Simulation summary

- Al$_{16}$Ir$_{2}$Ti$_{3}$Hf [I4mm, no. 107]: PBEsol average DOS within approximately ±0.4 eV of the Fermi level 0.452 states/eV per atom, mixing energy relative to Hf$_{2}$IrAl$_{8}$ and Ti$_{2}$IrAl$_{8}$ in the P4/mmm structure 2.051 meV per atom
- Bi$_{2}$PtSc$_{6}$ [P31m, no. 157]: r2SCAN+SOC average DOS within approximately ±0.4 eV of the Fermi level 1.096 states/eV per atom